Calculated properties

Crystal  Symmetry  Method  Shear modulus [GPa]  Young's modulus [GPa]  lab value
TcZr  Pm$\bar{3}$m, no. 221  r²SCAN  70  186  -
NbTaC$_{2}$  P6$_{3}$/mmc, no. 194  r²SCAN  221  541  -
IrRhP  Fm$\bar{3}$m, no. 225  r²SCAN  100  268  -
LaAcN2  Pc  r²SCAN+rVV10  27  74  -
V$_{4}$SrNa$_{2}$O$_{12}$  P4/nbm, no. 125  r²SCAN  26  66  -
Cu$_{2}$SiO$_{3}$  P222$_{1}$, no. 17  r²SCAN  16  41  -
GdAgMg8Hg22Te32  Cm  r²SCAN+rVV10  13  35  -
KHf$_{12}$B$_{16}$Bi$_{7}$  Pm, no. 6  r²SCAN+rVV10  43  104  -
TiO2-OI  Pbca  r²SCAN  111  287  TiO2 (rutile, P42/mnm): shear modulus = 112.4 GPa (ultrasonic); TiO2 (tetragonal): Young's modulus = 280 GPa
KAg2SbO4  P4122  r²SCAN  27  73  -
BeZn$_{4}$HgTe$_{6}$  Cm, no. 8  r²SCAN+rVV10  24  63  -
Ga$_{2}$Sc$_{4}$YSrSi$_{2}$S$_{2}$  Pmmn, no. 59  r²SCAN  57  139  -